hybrid DFT (HSE06) gives a (100)-oriented film of InCuAu3 (slab thickness of about 8 Å, indexed in the ordered cell, In atoms nearest the surface replaced with Ga) (remark: doubtful) a work function of 4.56 eV.

hybrid DFT (HSE06) gives a Hf2CSn(11-20) slab (space group No. 160) (9.9 Å thick) a theoretical band gap of 0.00 eV.

vdW-DF2 predicts that Zn3Cu2Y (space group No. 191) has a density of states within about 0.4 eV of the Fermi level of 0.458 states/eV per atom.

DFT (r2SCAN) gives Al4GaIn5P6Sb4 (space group No. 8) a formation energy of -0.31 eV/atom.

DFT-PBEsol gives Ag3Ti4 (space group No. 139) a bulk modulus of 123 GPa.

vdW-DF3-opt2 gives Zn5Au2Ca (space group No. 71) a density of states within about 0.2 eV of the Fermi level of 0.377 states/eV per atom.

DFT (r2SCAN) gives a TlSbO4(100) slab (space group No. 65) (10.3 Å thick) a mean distance to the nearest neighbour of 2.016 Å, a distance between the film's outermost nuclei of 9.705 Å and a shortest distance between two atoms of 1.913 Å.

DFT (r2SCAN) predicts that a Sn-for-Ge substitution in CuAl2-type FeGe2 (substituted fraction x = 1/16) has a substitution energy of 0.31 eV.

SevenNet-0+D3(BJ) (machine-learned potential) gives Br substituting for S (3-fold site) in Sb2STe2 (space group Cm) (1 in 6) a substitution energy of -0.75 eV.

PET-OMat-S (machine-learned potential) gives Ce2O2S (space group No. 164) a volume of 18.4 Å³/atom.

PBEsol+D3(BJ) gives the (100) surface of Ca2CdBi2 (space group Cmc21) (9.5 Å film) an ionization potential of 3.99 eV.

PET-OMAD-S (machine-learned potential) gives an AuRbCsCl(11-20) slab (space group No. 160) (14.4 Å thick) a surface energy of 0.17 J/m2.

r²SCAN+D3(BJ) gives W2NbSSe5 (space group No. 8) a mean distance from W to its 6 nearest neighbours of 2.524 Å.

r²SCAN+D3(BJ)+SOC predicts that PtVSe3Te (space group No. 6) has a theoretical band gap of 0.00 eV.

GAM predicts that SnTi3C (space group No. 12) has a density of states within about 0.4 eV of the Fermi level of 0.971 states/eV per atom.

DFT (LDA) predicts that Al4Rh2Ir (space group No. 65) has a density of states within about 0.4 eV of the Fermi level of 0.364 states/eV per atom.

DFT-PBEsol gives In2Ag5Au (space group No. 55) a density of states within about 0.4 eV of the Fermi level of 0.285 states/eV per atom.

hybrid DFT (HSE06) predicts that a Sn-for-Sb substitution (4-fold site) in Cu2Mg2Ba3Sb4 (space group No. 164) (substituted fraction x = 1/16) (remark: doubtful: it includes the strain energy of another functional's geometry) has a substitution energy of 1.83 eV.

r²SCAN+rVV10 gives a Ni2ZrLaGe2(11-20) slab (space group No. 164) (4.2 Å thick) a work function of 3.66 eV.

hybrid DFT (HSE06) predicts that NbMo5 (space group C2/m) has a density of states within about 0.4 eV of the Fermi level of 0.432 states/eV per atom.

AM05 predicts that TlMgCsTe2 (space group No. 12) has an electron effective mass of 0.63 m_e.

HSEsol gives an Al2In2PSb3(010) slab (space group No. 8) (8.7 Å thick) an ionization potential of 5.35 eV.

hybrid DFT (HSE06) predicts that Nb substituting for V in Ag2VAsO6 (space group P-1) (1 in 4) has a substitution energy of -1.20 eV.

LMBJ predicts that Mg5SeTe4 (space group I-4m2) has an electron effective mass of 0.28 m_e.

DFT (r2SCAN) gives In2NiRh4Mg (space group No. 123) a density of states within about 0.4 eV of the Fermi level of 0.486 states/eV per atom, a spin polarisation near the Fermi level of -47.38 % and a largest spin moment on one atom of 1.158 μB.

DFT-PBEsol gives AuAgK2Te2 (space group No. 187) a bulk modulus of 30 GPa.

hybrid DFT (HSE06) gives an Ir-for-Bi substitution in BiAlBa2O6 (space group No. 225) (substituted fraction x = 1/4) (remark: doubtful: the moment doesn't fit the electron count, so bands are partly filled on this k-mesh) a theoretical widest gap near the Fermi level of 1.471 eV, a theoretical gap between filled and empty levels of 0.000 eV, a net spin moment of the cell of 2.25 μB and a largest spin moment on one atom of 1.273 μB.

r²SCAN+rVV10 predicts that As substituting for O (next to 2 Ge and 1 Si) in GeSiO4 (space group Cmmm) (1 in 32) has a net spin moment of the cell of 1 μB and a largest spin moment on one atom of 0.379 μB.

DFT (r2SCAN) predicts that Ni5Ba6O15 (space group No. 155) has a theoretical widest gap near the Fermi level of 0.670 eV and a theoretical gap between filled and empty levels of 0.670 eV.

HSE03 predicts that an AlSiP3(001) slab (space group No. 62) (9.1 Å thick) has a theoretical smallest direct gap of 0.952 eV.

DFT-PBEsol predicts that the (001) surface of Au3In2Bi2 (space group C2/m) (11.5 Å film) has a density of states within about 0.2 eV of the Fermi level of 0.437 states/eV per atom.

DFT (r2SCAN) gives a neutral vacancy on the Hf sublattice (14-fold site) in FeHf6Se2 (space group No. 157) (27 atoms/cell) (remark: doubtful: a label or description may not fit the structure that was computed) a mean outward shift of the defect site's first shell of neighbours of -0.252 Å.